Within r²SCAN+rVV10, alpha-lithium orthoborate is found to have a static dielectric constant of 6.5. In experiments on it, the static permittivity is 5 (ceramic, microwave frequency).
Within r²SCAN+D3, alpha-germanium is found to have a static dielectric constant of 16.9. Experimentally, Ge (Fd-3m) has a static permittivity of 16.2 (diamond).
cadmium oxide (Fm-3m) was studied in PBE0, where its static dielectric constant equals 18.4. When CdO (Fm-3m) is measured, the static permittivity is 21.9 (cubic).
Within PBE0, rhombohedral boron carbide (R-3m) is found to have a static dielectric constant of 8.1. In the lab, it shows a static permittivity of 10 (rhombohedral).
Within r²SCAN+D3, monoclinic gallium telluride (C2/m) is found to have a static dielectric constant of 10.6. In experiments on it, the static permittivity is 9.66 (monoclinic, in the basal plane).
α-alumina (R-3c) was studied in r²SCAN+rVV10, where its static dielectric constant equals 9.8. As measured, Al2O3 (R-3c) has a static permittivity of 9 (ceramic, 95% density).
Within r²SCANh, baghdadite (Ca3ZrSi2O9) is found to have a static dielectric constant of 11.2. When it is measured, the static permittivity is 10.6 (cuspidine, ceramic, microwave frequency).
niningerite (magnesium sulfide) was studied in DFT (PBEsol), where its static dielectric constant equals 14.8. Measurements on MgS (Fm-3m) find a static permittivity of 11 (rock salt).